the (0001) BiYO$_{3}$ surface (No. 148) (19.7 Å thin film) was studied in MS1 (remark: doubtful: it includes the strain energy of another functional's geometry), where its surface energy γ equals 1.07 J/m^2.

Within HSE06, the (11$\bar{2}$0) BiIn$_{3}$Au$_{3}$Sb$_{2}$ surface (No. 156) (4.6 Å thin film) is found to have a computed electronic band gap of 0.00 eV.

Nb$_{3}$LiO$_{8}$ (No. 14) was studied in r2SCAN+rVV10, where its formation energy per atom equals -2.91 eV/atom.

A film, in (11$\bar{2}$0) orientation, of Al$_{2}$SrH$_{2}$ (~14 Å thick, outermost H replaced by F) was studied in r2SCAN, where its D(E) averaged from about 0.2 eV below to about 0.2 eV above E$_{F}$ equals 0.218 states/eV per atom.